First-principles data

SnCaSiO$_{5}$ (space group No. 15) by revPBE (remark: of the electrons alone, at long wavelengths) → optical refractive index 1.86, n$_{max}$ − n$_{min}$ 0.0523 [measured: refractive index 1.784 (malayaite, at 589 nm, single value given for biaxial mineral)]